DFT results

Task: estimate the transition-state theory on r2SCAN+rVV10 result for a single Zr adatom at a densely packed step edge of Cu(100) (remark: this method missed its lab check on barriers; the adatom is metastable, as it's lower once it enters or rearranges the surface; the prefactor is assumed, and may be tenfold off).
Answer: exchange rate per path for step descent at 25 °C 2.8e+07 s⁻¹, exchange rate per path for step descent at 100 °C 2.8e+08 s⁻¹, exchange rate per path for step descent at 250 °C 4e+09 s⁻¹ and exchange rate per path for step descent at 400 °C 1.7e+10 s⁻¹

Q: What does transition-state theory on RPBE with r2SCAN+rVV10's prefactor give for one adsorbed antimony atom at a step with a triangular microfacet (B type) on the (111) surface of gold (remark: the same calculation in r2SCAN+rVV10 missed its lab check on barriers; the prefactor is assumed, and may be tenfold off)?
A: The exchange rate per path for step descent at 25 °C is 2.5e+08 s⁻¹, the exchange rate per path for step descent at 100 °C is 1.6e+09 s⁻¹, the exchange rate per path for step descent at 250 °C is 1.3e+10 s⁻¹ and the exchange rate per path for step descent at 400 °C is 4.2e+10 s⁻¹.